DFT results

* amorphous Al2O3 with 7.2 OH groups/nm², surface O atom (bonded to H and 2 Al; donating an H bond to O; 2.6 Å below the adsorbate-free surface's top heavy atom) beside intact adsorbed ZrCl4, coverage 0.90 per nm²: r²SCAN+rVV10 (remark: one small patch, and a learned potential made the glass; the surface is metastable, as it has a lower form; a bond of the surface opens) bond length O-H 0.99 Å, bond length O-Al 1.79 Å, hydrogen-bond length from H to its acceptor (donated to O) 1.76 Å
* surface-bound CH3C(CH2)N on aluminum-terminated θ-CuAl2(001): RPBE//rev-vdW-DF2 (remark: the same calculation in rev-vdW-DF2 missed its lab check) formation energy (against CH4(g), NH3(g) and H2(g)) 2.96 eV
* rutile TiO2 with 1 Ti replaced by Nd and 1 by Ta in a supercell of 8 formula units, lowest arrangement found, stress-free, space group P1: r²SCAN+rVV10 (remark: not checked against measurements; functionals give different forms of the rutile cell) effective coordination number of Nd 5.9, largest displacement of Nd from its ideal site 0.40 Å, mean bond length of Ta 1.986 Å, shortest bond of Ta 1.911 Å, effective coordination number of Ta 5.9, largest displacement of Ta from its ideal site 0.13 Å
* surface decomposition of WOCl* to WCl* + O* on the Si termination of tetragonal-phase WSi2(112): r²SCAN+rVV10//rev-vdW-DF2 (remark: the same calculation in rev-vdW-DF2 missed its lab check; a much lower path may exist) activation barrier from the adsorbed reactant 1.45 eV